{"compound": "KNa2RhH6", "space_group": "P-3m1", "method": "r²SCAN", "3p orbital population per K atom (occupied states)": 6.0, "occupied K 3p band center relative to the valence band maximum [eV]": -13.12, "4d orbital population per Rh atom (occupied states)": 8.4, "occupied Rh 4d band center relative to the valence band maximum [eV]": -0.89, "1s orbital population per H atom (occupied states)": 1.3, "occupied H 1s band center relative to the valence band maximum [eV]": -1.79}